DFT results

adsorbed Ni(CO)4 on Si-terminated NiSi2(111) carrying 5.2 pre-adsorbed H per nm², simulation cell of 1.15 nm² in the surface plane; r2SCAN+rVV10//rev-vdW-DF2 (remark: the same calculation in rev-vdW-DF2 missed its lab check on clean surfaces; an adsorbed state may be short-lived); adsorption energy (negative if bound): -0.41 eV; change in adsorption energy from the clean surface (positive if weaker): 0.02 eV